r2SCAN meta-GGA run on W on Hf's site near the interface of monoclinic HfO2(001) on amorphous SiO2, 1.1 Å into the monoclinic HfO2 from interface 2, at a site bonded to 7 O (remark: one site in one model; a metastable level in HSE06; includes a wider rearrangement of the stack; the same calculation in HSE06 missed its lab check) finished: CTL (0/-2) relative to the m-HfO₂ VBM = 4.39 eV